RPBE on r2SCAN geometries run on tetragonal Nb₄N₃ [I4/mmm], solute Os atoms, element-rich limits at μi = μi(pure element) or where a vacancy formation energy reaches zero, other compounds neglected (remark: the same calculation in r2SCAN missed its lab check) finished: Q (V_Nb mechanism, equilibrium, Nb-rich, from the most stable site) = 4.27 eV, equilibrium activation energy for diffusion by the Nb vacancy mechanism, relative to its most stable site (N-rich limit) = 2.90 eV
optB86b-vdW on r2SCAN geometries run on hexagonal niobium nitride [P6̄m2], solute Ir atoms, element-rich limits at μi = μi(pure element) or where a vacancy formation energy reaches zero, other compounds neglected (remark: the same calculation in r2SCAN missed its lab check) finished: Q (V_Nb mechanism, equilibrium, Nb-rich, from the most stable site) = 5.73 eV, equilibrium activation energy for diffusion by the N vacancy mechanism, relative to its most stable site (Nb-rich limit) = 6.38 eV, equilibrium activation energy for diffusion by the Nb vacancy mechanism, relative to its most stable site (N-rich limit) = 3.06 eV, Q (V_N mechanism, equilibrium, N-rich, from the most stable site) = 14.39 eV
r2SCAN meta-GGA run on cubic niobium monocarbide [Fm3̄m], solute Cr atoms, element-rich limits at μi = μi(pure element) or where a vacancy formation energy reaches zero, other compounds neglected (remark: this method missed its lab check; this route is in doubt) finished: Q (V_Nb mechanism, equilibrium, Nb-rich, from the most stable site) = 7.69 eV, equilibrium activation energy for diffusion by the Nb vacancy mechanism, relative to its most stable site (C-rich limit) = 7.62 eV